Calculated properties

Task: estimate the DFT-PBE result for CsCl-type ScRu.
Answer: bulk elastic modulus 143 GPa

Task: estimate the DFT-PBE result for CoNiCu in P3m1, #156.
Answer: length of lattice vector a 2.504 angstrom, unit-cell edge length c 6.207 angstrom, density ρ 8.930 g/cm³, average nearest-neighbour interatomic distance 2.473 angstrom, shortest Cu nearest-neighbour distance 2.504 angstrom and first-shell Cu bond distance (max.) 2.562 angstrom